First-principles data

ZrSiO4 (space group I41/amd), interstitial H, net spin 1 μB at charge 0 and 0 μB at charge -1, in a metastable form at charge 0
functional: r²SCAN
remark: one charge is never the lowest (negative U)
mass-weighted structural difference ΔQ = (Σ mi ΔR_i²)^½ between charge states 0 and -1: 2.61 amu^½ Å
maximum atomic displacement between charge states 0 and -1: 0.66 angstrom

SrTiO3-based perovskite alloy with 1 Ca on the Sr sublattice and 1 Zr on the Ti sublattice per 8 formula units, single stress-free SQS cell, P1, axes apc ≤ bpc ≤ cpc
functional: PBEsol on r2SCAN+rVV10 geometries
remark: not checked against measurements
average Born effective charge of Sr along the a axis: 2.53 e
bb component of the Born effective charge tensor averaged over Sr sites: 2.53 e
average Born effective charge of Sr along the c axis: 2.56 e
average Born effective charge of Ca along the a axis: 2.55 e
bb component of the Born effective charge tensor averaged over Ca sites: 2.66 e
average Born effective charge of Ca along the c axis: 2.37 e

uncovered (111) face of iridium, C atom (bonded to H, O and 2 C; one of 4 alike) of intact adsorbed Ti(OiPr)4, coverage = 0.63/nm2
functional: RPBE ΔSCF on r2SCAN+rVV10 geometries
remark: not checked against measurements
core-level C 1s binding-energy shift (relative to C bonded to H, O and 2 C in gaseous Ti(OiPr)4, after adding the adsorbate-free surface's work function): -0.47 eV

HZO (space group Pc), N_O defect, O site, 2 Hf + 2 Zr neighbours at a mean 2.19 Å, net moment 1 μB at charge +4 and 0 μB at charge +3
functional: HSE
remark: it has rearranged away from the named sites; one charge is never the lowest (negative U); the host also self-traps holes; such barriers missed their lab check, and real ones can be far lower
classical activation energy for hole capture at charge +3, from the CC diagram: 0.01 eV
Marcus barrier for valence-band hole capture by the +3 charge state: 0.01 eV

amorphous indium gallium oxide with an atomic In:Ga ratio of 1:5, O atom (neighbours Ga at 1.86 Å (which has 4 O), Ga at 1.90 Å (4 O), In at 2.09 Å (5 O); 2.36 Å from the defect) at an O vacancy holding one H (charge +1; as H on metal; the missing O was bonded to 1 In and 2 Ga; nearest metals Ga at 1.7 Å, In at 2.1 Å, Ga at 2.3 Å, Ga at 3.2 Å and Ga at 3.4 Å)
functional: r²SCAN
remark: such values missed their lab check; a learned potential made the glass
C_Q (e²qQ/h) of ¹⁷O: 6.33 MHz
asymmetry parameter η of the electric field gradient tensor: 0.29

a-Si3N4 with 4.3 NH2/nm² and 4.3 NH/nm², etch step (*N)3Si(NH2) + HF(g) + H2O(g) → (*N)2SiF(NH2) + *NH + H2O(g) (HF breaking the Si-N back bond, with H2O as the proton's relay), Si site with initial Si-N bond lengths of 1.72, 1.75, 1.77 and 1.77 Å, cleavage of the 1.77 Å bond, 1.16 nm² surface cell
functional: RPBE//r2SCAN+rVV10
remark: r2SCAN+rVV10 missed its lab check on barriers; a higher saddle may lie on the way; a lower path may exist; its edge-sharing tetrahedra may be unusually reactive; one patch of a glass that a learned potential made; one site of one small amorphous model; the surface is metastable, as it has a lower form
E(TS) − E(separated reactants): 1.11 eV

amorphous In-Ga-Zn oxide (In:Ga:Zn = 2:3:1), O atom (neighbours Ga at 1.86 Å (which has 5 O), Ga at 1.91 Å (5 O), Zn at 2.03 Å (4 O); 2.8 Å from the defect) at an O vacancy holding one H (charge +1; as H on metal; the missing O was bonded to 1 In, 1 Ga and 1 Zn; nearest metals In at 1.7 Å, Zn at 2.1 Å, Ga at 2.4 Å, In at 3.2 Å and In at 3.4 Å)
functional: LAK on r2SCAN geometries
remark: such values missed their lab check; a learned potential made the glass; includes a lasting rearrangement of the glass
C_Q (e²qQ/h) of ¹⁷O: 6.30 MHz
asymmetry parameter η of the electric field gradient tensor: 0.33

gas-phase reaction ZrCl4 + PH3 → Zr(PH2)Cl3 + HCl
functional: ωB97M-V//ωB97X-D3(BJ)
remark: this method missed its lab check on activation energies
ΔH‡(298 K) relative to separated reactants on the singlet surface: 148.8 kJ mol⁻¹

Ru(0001), with a quarter layer of O in hcp hollows (2×2), Si atom (bonded to O and 3 C) of intact adsorbed SiMe3(OH), coverage 0.99 per nm²
functional: PBEsol ΔSCF on r2SCAN+rVV10 geometries
remark: its lab check passed, but had no case like this; the hole is probably overscreened in this small cell
binding energy of the Si 2p3/2 photoemission line (zero at the Fermi level, calibrated using one measured line): 101.00 eV

SiF4 over fluorinated rutile SnO2(110) bearing F at 4.7 nm⁻² in terminal and 4.7 nm⁻² in bridging sites, intact molecule, surface coverage 0.78 nm^-2
functional: r2SCAN+rVV10
net charge of the adsorbed species by Bader partitioning: 0.00 e
vacuum-level change caused by the adsorbate: 0.00 eV

cubic tungsten (space group Pm-3n), Ir_W defect, most favorable crystallographically distinct site
functional: r²SCAN
remark: not checked against measurements
heat of solution of Ir from bulk iridium: -0.54 eV

gallium phosphide, Hg_Ga defect, charge 0, spin 1/2, about Cs symmetry, nucleus: P with 3 Ga at 2.32 to 2.35 Å and 1 Hg at 2.48 Å, 4.05 Å from the atom with the most spin, mean of 2 alike
functional: r2SCAN on HSE06 geometries
remark: probably depends on the cell's size; sensitive to the k-mesh; the isotropic part lacks core polarization
³¹P isotropic hyperfine interaction a_iso: 19.7 MHz
³¹P dipolar HFC A_dip (A∥ = A_iso + 2A_dip): 19.4 MHz

Nb diffusion along the Σ5 (310)[001] symmetric tilt grain boundary in fcc Rh
functional: r²SCAN
remark: this method missed its lab check; may depend on the cell's width
migration activation energy Em of interstitial(cy) Nb parallel to [001]: 0.65 eV

bilayer of a-Al2O3 on top of a-SiO2, O atom (bonded to 4 Al at 1.82 to 2.04 Å; 4.3 Å from the defect's centre; 5.4 Å into the amorphous Al2O3 from the interface) at an O vacancy (charge +2; 3.7 Å into the amorphous Al2O3 from the interface) in a stack
functional: HSE
remark: one small model of the interface; includes a wider rearrangement of the stack
O IAO charge (ground state): -0.86 e

CH3 adsorbed on Si-terminated CoSi2(111) precovered with 2.7 Me-amd per nm², 1.49 nm² cell, Me-amd: N,N'-dimethylacetamidinate
functional: r2SCAN+rVV10//rev-vdW-DF2
remark: the same calculation in rev-vdW-DF2 missed its lab check on clean surfaces; the layer has a lower arrangement that the search missed
energy of adsorption (negative = exothermic): -2.24 eV

uncovered (110) face of molybdenum, band of the rock of CH3 bonded to N (the highest in wavenumber of 4 such; one mode per cell) at the reacting site before the step NMe2* → NMe* + CH3* (earlier: NMe2 is adsorbed alone), A_cell = 1.1 nm²
functional: r2SCAN+rVV10
weight of the assigned motion in the band: 74 %

tetragonal Ru-Al compound Ru2Al3 (space group I4/mmm), V_Al⁰ defect
functional: PBEsol on r2SCAN geometries
remark: not checked against measurements
formation energy referenced to bulk Al: 3.15 eV

bare GaAs(110) surface, C atom (bonded to 3 F and C; C-F 1.33 to 1.36 Å, C-C 1.53 Å) of intact adsorbed hexafluoroacetylacetone (enol), coverage = 0.74/nm2
functional: HSE06 ΔSCF on r2SCAN+rVV10 geometries
remark: its lab check passed, but had no case like this; less sure, as electrons probably drifted into a level that the hole pulls down
EB(C 1s) (adsorbate-free surface E_vac = 0, calibrated to one experimental line): 297.01 eV

Hf_N defect in a freestanding h-BN monolayer
functional: r2SCAN+rVV10
remark: the same atoms are lower as another defect; the conduction band edge is a weakly bound state; such values missed their lab check
charge-state transition level (0/+) under the CBM: 4.32 eV
charge-state transition level (−/0) under the CBM: 1.74 eV

bare MgO(100) surface, C atom (bonded to 2 C and F, and to Mg of the surface) of intact adsorbed hexafluorobutadiene, coverage = 0.71/nm2
functional: r2SCAN ΔSCF on r2SCAN+rVV10 geometries
remark: not checked against measurements; at best metastable, as a reacted form is lower
C 1s core-level shift (CLS) vs. C bonded to 2 C and F in gas-phase C4F6: -3.95 eV
initial-state part of the C 1s shift (relative to C bonded to 2 C and F in gaseous C4F6): -2.73 eV
final-state (screening) part of the C 1s shift (relative to C bonded to 2 C and F in gaseous C4F6): -1.22 eV

4H-silicon carbide, (Si_C + F_C) complex, global-minimum configuration found for each charge state
functional: r²SCAN
remark: not checked against measurements
relaxation volume in charge state 0: 20.8 Å^3
strain derivative of the formation energy in charge state 0 under tensile biaxial strain in the (001) plane: -313 meV/%
strain derivative of the defect formation energy for uniaxial stress along [100] (tensile strain positive), charge state 0, minimum over defect orientations: -205 meV/%
strain derivative of the defect formation energy for uniaxial stress along [100] (tensile strain positive), charge state 0, maximum over defect orientations: 10 meV/%

the gas-phase dissociative ionization e⁻ + MoCl5(OSiMe3) → MoCl5⁺ + OSiMe3 + 2 e⁻
functional: PBE0-D3(BJ)//ωB97X-D3(BJ)
remark: not checked against measurements
thermodynamic energy threshold E_thr at 0 K: 11.67 eV

monoclinic IGZO (space group P2/m), (O_i + Al_Ga) complex, cation-ordered structure, total magnetic moment 0 μB for q = +2 and 1 μB for q = +1
functional: r²SCAN
remark: one charge would lose its carrier to a band; from an extrapolated curve; such values missed their lab check
reorganization energy in charge state +2, from the optimized geometry of charge state +1: 0.78 eV
reorganization energy in charge state +1, from the optimized geometry of charge state +2: 3.70 eV

bare monoclinic WO3(001) substrate, ordered monolayer of the thiol C7H8S (R-SH → RS* + H*, R = benzyl, H* on a surface anion), 3.69 × 10¹⁴ molecules/cm², 2 per cell
functional: optB88-vdW on rev-vdW-DF2 geometries
remark: this kind of calculation missed its lab check; such changes were mostly too negative; protons moved, so the layer isn't quite the equation's product
ΔWF upon coating (vacuum-level offset, band bending not included): -2.02 eV

gaseous VCpF, name: (cyclopentadienyl)fluorovanadium
functional: ωB97X-D3(BJ)
Hirshfeld partial charge on vanadium: 0.38 e
net Hirshfeld charge on the C₅H₅ ligand: -0.06 e
Hirshfeld partial charge on fluorine: -0.32 e
V Hirshfeld spin population: 2.77
Hirshfeld α − β electron population of the cyclopentadienyl ligand: 0.21
F Hirshfeld spin population: 0.02

isolated Cr adatom on single-layer WS2
functional: r2SCAN+rVV10
remark: this method missed its lab check on barriers
adatom migration barrier for hopping in the most favorable direction: 0.185 eV

amorphous indium zinc oxide with an atomic In:Zn ratio of 1:3, O atom (neighbours Zn at 1.93 Å (which has 4 O), Zn at 1.97 Å (4 O), In at 2.15 Å (5 O), In at 2.24 Å (6 O)), defect-free quenched configuration #6
functional: r2SCAN ΔSCF
remark: not checked against measurements; a learned potential made the glass
O 1s chemical shift in binding energy, referenced to the average of all O sites in the defect-free film: 0.59 eV

polar orthorhombic (Pca21) HfO2 with Ba on 6.25% of the cation sites and compensating vacancies on 3.12% of the O sites, (111) film at 0% biaxial strain, one quasi-random Hf30Ba2O62 cell
functional: GGA-PBEsol
remark: not checked against measurements
one third of the trace of the static dielectric tensor at fixed strain: 23.0
ε⊥ (static, normal to the film plane, fixed strain): 23.8
average high-frequency dielectric constant ε∞: 5.09
static relative permittivity εr along the long axis a at constant strain: 21.3
εb at fixed strain (static): 23.4
static relative permittivity εr along the polar c-axis at constant strain: 24.2

MgZn7Se8 (space group F-43m), Rh on Zn's site, an ordered alloy, on the 4b site with 4 Se neighbours at a mean 2.47 Å
functional: r2SCAN with HSE06 band edges
remark: less sure for a partly filled d or f shell; the host's gap may be too narrow
charge-state transition level (0/+) referenced to the VBM: 0.55 eV
charge-state transition level (0/+) under the CBM: 1.94 eV
charge-state transition level (−/0) referenced to the VBM: 2.06 eV
charge-state transition level (−/0) under the CBM: 0.43 eV

amorphous indium zinc oxide with an atomic In:Zn ratio of 1:2, In atom (bonded to 6 O at 2.13 to 2.42 Å), defect-free quenched configuration #7
functional: r²SCAN
remark: such values missed their lab check, which had only other elements; a learned potential made the glass; the sign means little, as η is near 1
¹¹⁵In quadrupole coupling C_Q (eQV_zz/h): -176 MHz
asymmetry parameter η of the electric field gradient tensor: 0.91

H adatom on clean anatase-TiO2(101), single-adatom limit
functional: transition-state theory on HSE06//r2SCAN+rVV10 with r2SCAN+rVV10's prefactor
remark: the same calculation in r2SCAN+rVV10 missed its lab check on barriers; the program warned about an electronic state
per-path rate constant for hopping in the direction with the second-lowest barrier at 25 °C: 4.4e-10 s⁻¹
per-path rate constant for hopping in the direction with the second-lowest barrier at 100 °C: 1.4e-05 s⁻¹
per-path rate constant for hopping in the direction with the second-lowest barrier at 250 °C: 1.9 s⁻¹
per-path rate constant for hopping in the direction with the second-lowest barrier at 400 °C: 1300 s⁻¹

aluminum nitride, (Zn_Al + Mg_Al) complex, charge -1, spin 1/2, about Cs symmetry, nucleus: Al with 4 N at 1.85 to 1.91 Å, 2.97 Å from the atom with the most spin
functional: DD-PBE0 on HSE06 geometries
remark: the isotropic part lacks core polarization
a_iso(²⁷Al): 3.25 MHz
²⁷Al dipolar hyperfine coupling b (A∥ = a_iso + 2b): 0.36 MHz